Calculations on Ta3Nb2MoC6 (P3m1) with PET-OMat-S (machine-learned potential) yield an elastic stiffness c44 of 205.6 GPa, a Poisson's ratio (Hill) of 0.265, a longitudinal wave speed cL in a polycrystal of 6.913 km s⁻¹, a polycrystalline transverse sound velocity of 3.909 km s⁻¹ and a ΘD (elastic) of 579.0 K.
Calculations on Y5N (R-3m) with PET-OMAD-S (machine-learned potential) yield an elastic stiffness c44 of 19.33 GPa, a Poisson's ratio (Hill) of 0.254, a longitudinal wave speed cL in a polycrystal of 4.197 km s⁻¹, a polycrystalline transverse sound velocity of 2.409 km s⁻¹ and a ΘD (elastic) of 271.0 K.
Calculations on SnMn2F6 (P-31m) with MACE-MPA-0 (machine-learned potential) yield an elastic stiffness c44 of 25.06 GPa, a Poisson's ratio (Hill) of 0.345, a longitudinal wave speed cL in a polycrystal of 4.876 km s⁻¹, a polycrystalline transverse sound velocity of 2.370 km s⁻¹ and a ΘD (elastic) of 313.5 K.
Calculations on Ni4TiS4 (I-42m, #121) with SevenNet-l3i5 (machine-learned potential) yield an elastic stiffness c44 of 18.70 GPa, a Poisson's ratio (Hill) of 0.389, a longitudinal wave speed cL in a polycrystal of 4.907 km s⁻¹, a polycrystalline transverse sound velocity of 2.091 km s⁻¹ and a ΘD (elastic) of 280.9 K.
Calculations on Fe4CoNi3 (P4/mmm) with EAM (force field) yield an elastic stiffness c44 of 99.46 GPa, a Poisson's ratio (Hill) of 0.341, a longitudinal wave speed cL in a polycrystal of 4.959 km s⁻¹, a polycrystalline transverse sound velocity of 2.438 km s⁻¹ and a ΘD (elastic) of 362.7 K.
Calculations on SnZrHfSe6 (P3m1, #156) with MACE-MPA-0 (machine-learned potential) (remark: doubtful: it relaxed to a cell whose proportions differ from the given one's by over 8%) yield an elastic stiffness c44 of 13.43 GPa, a Poisson's ratio (Hill) of 0.324, a longitudinal wave speed cL in a polycrystal of 3.554 km s⁻¹, a polycrystalline transverse sound velocity of 1.812 km s⁻¹ and a ΘD (elastic) of 205.1 K.
With r²SCAN, we obtain for Ni9Co2Fe (P4/mmm, #123) an elastic stiffness c44 of 136.8 GPa, a highest spin magnetic moment among all atomic sites of 3.190 Bohr magnetons and an atomic orbital magnetic moment (most magnetic element) of 0.053 Bohr magnetons.
With PET-OMAD-S (machine-learned potential), we obtain for Cu3NbTe4 (I-42m) an elastic stiffness c44 of 13.30 GPa, a Poisson's ratio (Hill) of 0.416, a longitudinal wave speed cL in a polycrystal of 3.491 km s⁻¹, a polycrystalline transverse sound velocity of 1.323 km s⁻¹ and a ΘD (elastic) of 150.0 K.
Calculations on HgZn3Se3Te (R3m) with GGA-PBEsol yield an elastic stiffness c44 of 19.73 GPa, a Poisson's ratio (Hill) of 0.325, a longitudinal wave speed cL in a polycrystal of 3.716 km s⁻¹, a polycrystalline transverse sound velocity of 1.892 km s⁻¹ and a ΘD (elastic) of 215.0 K.
With MACE-MPA-0 (machine-learned potential), we obtain for MgSb2O6 (P-31m, #162) an elastic stiffness c44 of 39.95 GPa, a Poisson's ratio (Hill) of 0.278, a longitudinal wave speed cL in a polycrystal of 5.827 km s⁻¹, a polycrystalline transverse sound velocity of 3.233 km s⁻¹ and a ΘD (elastic) of 466.1 K.
Calculations on Cu2Ni3Co (P3m1, #156) with PET-OMat-S (machine-learned potential) yield an elastic stiffness c44 of 63.99 GPa, a Poisson's ratio (Hill) of 0.308, a longitudinal wave speed cL in a polycrystal of 5.619 km s⁻¹, a polycrystalline transverse sound velocity of 2.957 km s⁻¹ and a ΘD (elastic) of 441.7 K.
With PET-OMat-S (machine-learned potential), we obtain for BaTeSe2 (P4mm, #99) an elastic stiffness c44 of 7.70 GPa, a Poisson's ratio (Hill) of 0.339, a longitudinal wave speed cL in a polycrystal of 3.174 km s⁻¹, a polycrystalline transverse sound velocity of 1.566 km s⁻¹ and a ΘD (elastic) of 163.9 K.
Calculations on Cu3Ti (Pm-3m, #221) (on the lattice of TiPd3) with GGA-PBEsol yield an elastic stiffness c44 of 42.72 GPa, a highest spin magnetic moment among all atomic sites of 0.823 Bohr magnetons and a Poisson's ratio (Hill) of 0.375.
Calculations on ordered InAs0.4Sb0.6 (R-3m, #166) with PET-OMAD-S (machine-learned potential) yield an elastic stiffness c44 of 31.81 GPa, a Poisson's ratio (Hill) of 0.350, a longitudinal wave speed cL in a polycrystal of 3.376 km s⁻¹, a polycrystalline transverse sound velocity of 1.620 km s⁻¹ and a ΘD (elastic) of 184.4 K.
Calculations on GaLi2RhSc4 (R-3m, #166) with MACE-MPA-0 (machine-learned potential) yield an elastic stiffness c44 of 41.12 GPa, a Poisson's ratio (Hill) of 0.227, a longitudinal wave speed cL in a polycrystal of 5.348 km s⁻¹, a polycrystalline transverse sound velocity of 3.177 km s⁻¹ and a ΘD (elastic) of 396.3 K.
With PET-MAD-S 1.6 (machine-learned potential), we obtain for ZnPd2MgSr (I-4m2, #119) an elastic stiffness c44 of 26.96 GPa, a Poisson's ratio (Hill) of 0.340, a longitudinal wave speed cL in a polycrystal of 3.927 km s⁻¹, a polycrystalline transverse sound velocity of 1.932 km s⁻¹ and a ΘD (elastic) of 235.1 K.